Calculated properties

The Si_N–V_N complex in β-silicon nitride (charge -1, spin 1/2, on the N site with 3 Si at a mean 1.74 Å and the N site with 3 Si at a mean 1.74 Å, about C1 symmetry, nucleus: Si with 3 N at 1.74 to 1.78 Å and 1 Si at 2.21 Å, 4.73 Å from the atom with the most spin) was studied in HSE (remark: this charge is never the stable one; the isotropic part lacks core polarization), where its isotropic HFCC of ²⁹Si equals -189 MHz and its anisotropic ²⁹Si hyperfine constant b (A∥ = a + 2b) equals -13.8 MHz.